Computed values

When V_Ga-H_i in cubic GaAs (charge -1, spin 1/2, about Cs symmetry, nucleus: As with 4 Ga at 2.45 to 2.49 Å, 4.16 Å from the atom with the most spin, mean of 2 alike) is calculated with r²SCAN on HSE06 geometries (remark: probably depends on the cell's size; the isotropic part lacks core polarization; in a test radical the isotropic part was over 25% off the all-electron value), the ⁷⁵As isotropic hyperfine coupling constant a_iso is 20.6 MHz and the b(⁷⁵As) (anisotropic hf term, A∥ = a + 2b) is 16.3 MHz.